r²SCAN+rVV10 predicts that the (010) surface of KTa3O8 in Cmcm has a surface energy of 0.3 J/m².

r²SCAN+rVV10 gives a (0 0 1)-oriented surface of KHTe2O6F2 in P1, #1 (remark: may be polar) a surface energy of 0.9 J/m².

r2SCAN meta-GGA predicts that a (0 1 0)-oriented surface of Li2BiSbO6 in Pnn2, #34 has a surface energy of 1.2 J/m².

r2SCAN meta-GGA gives a (1 0 0)-oriented surface of PtGe2O6 in P2_1/c, #14 a surface energy of 1.8 J/m².

r2SCAN meta-GGA gives a (2 0 -1)-oriented surface of La4Pt9Ga24 in C2/m, #12 a surface energy of 1.2 J/m².

r2SCAN meta-GGA gives a (1 1 1)-oriented surface of Ba3AgCdS3F3 in C222, #21 a surface energy of 0.5 J/m².

r²SCAN+rVV10 predicts that the (101) surface of Co2GeSe in Pmn21 has a surface energy of 1.1 J/m².

r²SCAN+rVV10 gives the (110) surface of Cs3MgI5 in I4/mcm a surface energy of 0.2 J/m².

r²SCAN+rVV10 gives a (2 -1 2)-oriented surface of CuMg3AlTe5 in P1, #1 a surface energy of 0.5 J/m².

r2SCAN meta-GGA gives the (11-1) surface of Ag2Hg2InV3O12 in Cc a surface energy of 0.6 J/m².

r2SCAN meta-GGA predicts that the (21-31) surface of MgBe2(PO4)2 in R3 has a surface energy of 1.0 J/m².

r2SCAN meta-GGA predicts that a (2-1-11)-oriented surface of LiPt5Cu3 in P-31m, #162 has a surface energy of 1.8 J/m².

r2SCAN meta-GGA predicts that a (12-38)-oriented surface of Mg13GeTe7Se7 in R3, #146 has a surface energy of 0.4 J/m².

r²SCAN+rVV10 gives a (2 2 1)-oriented surface of Cs2HfTe3 in Cmcm, #63 a surface energy of 0.3 J/m².

r2SCAN meta-GGA predicts that a (2 0 1)-oriented surface of Co2NiGe3 in Cmmm, #65 has a surface energy of 1.4 J/m².

r2SCAN meta-GGA predicts that a (1 1 2)-oriented surface of TaNiPt2 in I4/mmm, #139 (no spin) has a surface energy of 2.3 J/m².

r2SCAN meta-GGA gives the (001) surface of Rb2Co3Ga13 in Pmma (no spin) a surface energy of 0.3 J/m².

r2SCAN meta-GGA predicts that the (102) surface of Lu4Mn4B13C3 in Pm has a surface energy of 2.8 J/m².

r2SCAN meta-GGA gives a (0001)-oriented surface of K3Pd8Hg in P6_3/mmc, #194 (another cut) a surface energy of 0.7 J/m².

GGA-PBEsol gives a (0001)-oriented surface of hexagonal Laves phase HfAl2 a surface energy of 1.7 J/m².

r²SCAN+rVV10 predicts that a (10-10)-oriented surface of copper monotelluride in P3m1, #156 has a surface energy of 0.4 J/m².

r2SCAN meta-GGA gives a (10-11)-oriented surface of Ni3Ga2Sn in P-6m2, #187 (no spin) a surface energy of 1.6 J/m².

r2SCAN meta-GGA predicts that the (21-31) surface of PdGe23N32 in R-3m (remark: may be polar) has a surface energy of 2.2 J/m².

r²SCAN+rVV10 predicts that the (10-14) surface of Ca2TeSe in R-3m has a surface energy of 0.5 J/m².

r²SCAN+rVV10 predicts that a (2 1 0)-oriented surface of ordered Mg0.25Cd0.75Se in P-43m, #215 has a surface energy of 0.6 J/m².

r2SCAN meta-GGA predicts that a (0 1 1)-oriented surface of KCuPtS3 in Cmcm, #63 has a surface energy of 0.3 J/m².

r2SCAN meta-GGA gives a (10-11)-oriented surface of Ni2In2Sn in P3m1, #156 (no spin) a surface energy of 0.9 J/m².

r2SCAN meta-GGA predicts that a (-1 1 1)-oriented surface of Mg46N31H3 in P1, #1 has a surface energy of 1.1 J/m².

r2SCAN meta-GGA gives a (11-20)-oriented surface of LaMgCu in P-62m, #189 a surface energy of 0.9 J/m².

r²SCAN+rVV10 gives a (1 -2 0)-oriented surface of SnGe5 in P-1, #2 (remark: may be polar) a surface energy of 1.2 J/m².

r²SCAN+rVV10 gives a (1 0 1)-oriented surface of Li4Sr4Sb3As in Pm, #6 a surface energy of 0.8 J/m².

r2SCAN meta-GGA gives a (1 0 0)-oriented surface of Cd2Zn4(NH2)3F9 in Pmn2_1, #31 a surface energy of 0.4 J/m².